Crystal, Space group, Case, Method, Remark, Result
monoclinic ScHf₅C₆, No. 12, "(010) surface, 4.9 Å slab", DFT (PBEsol), -, computed bandgap 0.0 eV
SrGa2Al6, P4/mmm, "Ge substituting for Al (site 2 of 3), 1 in 24", r2SCAN meta-GGA, doubtful, substitutional energy 0.6 eV
orthorhombic MnFe₅Co₆, No. 71, "neutral boron in an interstitial position (Bᵢ), 24-site supercell", r2SCAN+rVV10, -, N(E) within ~0.4 eV of E_F 0.368 states/eV per atom; spin polarization near E_F -21.12 %; M_tot per cell 56.14 Bohr magnetons; largest on-site spin moment 3.140 Bohr magnetons
Au5Cu6Zn, Immm, "(001) surface, 11.8 Å film", r2SCAN meta-GGA, -, surface energy per unit area 1.3 J m-2